DFT results

HSE06 gives gold on the silicon site in alpha-silicon nitride (Wyckoff 6c, CN = 4 (N), d_avg = 1.74 Å) a nearest-neighbour distance dNN of Au (neighbour: N), charge -1 of 1.99 Å, a displacement of Au from the lattice site in charge state -1 of 0.37 Å, a nearest-neighbour distance dNN of Au (neighbour: N), charge -2 of 2.02 Å, a displacement of Au from the lattice site in charge state -2 of 0.38 Å, a nearest-neighbour distance dNN of Au (neighbour: N), charge -3 of 2.03 Å and a displacement of Au from the lattice site in charge state -3 of 0.85 Å.